* ferroelectric o-phase (Pca21) Hf0.5Zr0.5O2 (001) layer between two grounded Mo (110) contacts, 8 cation planes thick, ordered alloy, bcc Mo strained to fit the film, abrupt single-domain model, polarization counted from cubic fluorite, polarized from bottom to top, with one added O atom in the bottom electrode, one per 79 Å², neutral cell: r²SCAN+rVV10 (remark: not checked against measurements) distance from the added O to the nearest O (after relaxation) 2.78 Å, relaxed separation between the added O and the closest Mo 2.03 Å